Simulation summary

With r2SCAN+U, we obtain for NiO5Pd4 in P4_2/m, #84 a total magnetic moment per atom of 0.0 μB per atom.
With r²SCAN, we obtain for B6Ti4Zn in P-6m2, #187 a total magnetic moment per atom of 0.0 μB per atom.
With r²SCAN, we obtain for HfSbTe in Immm, #71 a total magnetic moment per atom of 0.0 μB per atom.
Calculations on Al3Mg in P3m1, #156 with r²SCAN yield a total magnetic moment per atom of 0.0 μB per atom.